Calculated properties

Formula & Space group & Theory & R at λ = 450 nm [%] & R at λ = 550 nm [%] & R at λ = 633 nm [%] & R at λ = 650 nm [%] \\
\hline
HfPtGa & #190 & r2SCAN & 53 & 53 & 53 & 52 \\